Simulation summary

[r2SCAN meta-GGA] Hf3Co2Cu (space group Cmmm): mean Bader charge (Hf) = 1.35 e, mean Bader charge (Co) = -1.40 e, mean Bader charge (Cu) = -1.25 e
[r2SCAN meta-GGA] Y3AlGe2 (space group Pnma): mean Bader charge (Y) = 1.48 e, mean Bader charge (Al) = 0.31 e, mean Bader charge (Ge) = -2.38 e